DFT results

1. Si(100)-(2×1), with one H on each dimer atom, after adding 2.5 HCl per nm², one impact of a neutral 25 eV Ar atom, incident along the normal, on a line that passes 0.89 Å from H 0.8 Å below the top and 0.40 Å from Si 2.1 Å below the top, slab at 0 K: RPBE molecular dynamics (remark: not checked against measurements; one trajectory, not a mean) E_kin(reflected Ar) 1.48 eV, kinetic energy of reflected argon normalised to its impact energy (E/E_0) 5.9 %